Calculated properties

| compound | space group | system | observed | theory | remark | result |
|---|---|---|---|---|---|---|
| Ir3Si2 | P-3m1 | - | - | r2SCAN+DMFT at 600 K with a fixed double counting | - | minimum of the magnetic-ion character at the VBM and at the CBM (DMFT, 0 if gapless or if the gap is set by a wide band) 0.00 % |
| RbTl2GeS3 | C2/m | - | - | r2SCAN+rVV10 | - | cell volume per atom 28.7 Å^3/atom |
| Co2N (dicobalt nitride) | Pnnm | - | - | r²SCAN | - | rigidity modulus 98 GPa; elastic modulus (E) 253 GPa |
| CoAlSi(001) slab | P2_1/m | nonmagnetic calculation | - | r²SCAN | - | workfunction 3.89 eV |
| Th2NiZnGe2(102) slab | Pmm2 | - | - | r²SCAN | - | surface energy 1.28 J m-2 |
| ScCu2Si2 | I4/mmm | - | - | r²SCAN | - | ΔH_f -0.53 eV per atom |
| Tl2MnSnTe4 | I-42m | - | - | r2SCAN+rVV10 | - | crystallographic density D_x 7.07 g/cm³; formation energy with respect to competing phases -9 meV/atom; atomisation energy per atom 3.09 eV per atom |
| CuCdF4 | I4/mcm | - | - | derived from the RPA on the spins' coupling (on r2SCAN+U's orbitals) | too small to rank the orders | RPA stabilization energy of the lowest antiferro- or ferrimagnetic order over FM -0.7 meV per magnetic atom |
| RaSi7P10 | P1 | - | - | r²SCAN | - | ΔH_f -0.36 eV per atom |
| Sr3VO6 | Cm | - | - | HSE06 | - | cell volume per atom 16.8 Å^3/atom |
| TiCoBi | F-43m | - | - | r²SCAN | - | crystallographic density D_x 9.77 g/cm³; formation energy with respect to competing phases 1 meV/atom; atomisation energy per atom 4.17 eV per atom |
| cubic lithium bismuthide(111) slab | - | - | Li3Bi (Fm-3m): ionisation energy = 3.6 eV (photoemissive threshold) | r²SCAN | - | ionisation energy 3.03 eV |
| VNi15Al4 | P4/mmm | - | - | r²SCAN | the magnetic order is undecided | net magnetic moment μ 0.13 μB per atom |
| SrRu2B2 | I4/mmm | - | - | r²SCAN | - | crystallographic density D_x 6.17 g/cm³; formation energy with respect to competing phases -25 meV/atom; atomisation energy per atom 5.75 eV per atom; electronic density of states at the Fermi level N(E_F) 0.42 per eV per atom |
| Cs2Zn3SiP4 | C222 | - | - | LAK | - | net magnetic moment μ 0.00 μB per atom |
| MgSeO4 (magnesium selenate) | Pnma | - | - | diffusion Monte Carlo on cohesion (with LDA's fixed nodes) | - | DMC atomization energy per atom 4.14 eV per atom |
| MgCd3Te4 | Amm2 | (001) surface | - | r2SCAN+rVV10 | - | surface energy 0.46 J m-2 |
| SrPbMnS4 | Fdd2 | - | - | PBEsol+DMFT at 600 K | - | magnetic-ion contribution to the states at the poorer edge of that gap 4 % |
| BiMn2O2(PO4) | Pnma | - | - | r2SCAN+U | - | cell volume per atom 13.2 Å^3/atom |
| LiMn2N3 | Cmc2_1 | - | - | r²SCAN | - | net magnetic moment μ 0.00 μB per atom |
| FeSi-type osmium monosilicide | - | - | band gap = 0.34 eV (direct) | HSE06 | - | calculated E_gap 1.14 eV |
| Ba2Sr2As2O | I4/mmm | - | - | diffusion Monte Carlo on cohesion (with LDA's fixed nodes, against r2SCAN) | - | DMC correction to E_coh -0.15 eV per atom |
| ErPtSi | Pnma | - | - | r²SCAN | - | ΔH_f -1.31 eV per atom |
| Rh2O3(II)-type alumina | - | - | - | r2SCANh | - | net magnetic moment μ 0.00 μB per atom |
| LiMn2P5O16 | Pc | - | - | r2SCAN+U | the magnetic order is undecided | net magnetic moment μ 0.33 μB per atom |
| wolframite-type indium tantalate | - | - | - | HSE06 | - | calculated E_gap 5.31 eV |
| EuHg3 | P6_3/mmc | - | - | r²SCAN | - | net magnetic moment μ 0.00 μB per atom |
| Ti3CN2 | Immm | - | - | r²SCAN | - | cell volume per atom 9.7 Å^3/atom |
| AgBiSBr2 | Cmcm | - | - | HSE06 | - | calculated E_g (direct) 1.35 eV; calculated band gap including spin-orbit coupling 1.00 eV |
| Hf4Ir7Si6 | Im-3m | - | - | r²SCAN | - | ΔH_f -1.05 eV per atom |
| Bi2InSe4I | Cmcm | - | - | r2SCAN+rVV10 | - | cell volume per atom 29.6 Å^3/atom |
| W2Si | Fddd | - | - | PBEsol+DMFT at 600 K with a fixed double counting, paramagnetic | - | DMFT bandgap E_g in the PM phase 0.0 eV; DFT+DMFT mass enhancement factor 1.09; linear specific-heat coefficient γ (DMFT, per f.u.) 3.3 mJ/(mol K²); equal-time local moment from DMFT 1.723 μB; DMFT persistent local moment 0.10 μB |